r²SCAN on HSE06 geometries predicts that Cu in an interstitial position next to a substitutional Zn atom in diamond cubic elemental silicon (charge 0, spin 1/2, about Cs symmetry, nucleus: Cu with 1 Zn at 2.32 Å and 7 Si at 2.52 to 2.89 Å, part of the defect, 2.53 Å from the atom with the most spin) (remark: transition-metal guests' couplings missed their lab check; the orbital term is left out, and may be large) has an axial ⁶³Cu hyperfine coupling b (A∥ = a + 2b) of -21.9 MHz.

PBEsol on HSE06 geometries predicts that Cu in an interstitial position next to a C substitutional on O in α-quartz silicon(IV) oxide (charge 0, spin 1/2, about C1 symmetry, nucleus: Cu with 1 C at 1.82 Å and 1 O at 1.94 Å, part of the defect, 1.82 Å from the atom with the most spin) (remark: transition-metal guests' couplings missed their lab check; the orbital term is left out, and may be large) has an axial ⁶³Cu hyperfine coupling b (A∥ = a + 2b) of -66.8 MHz.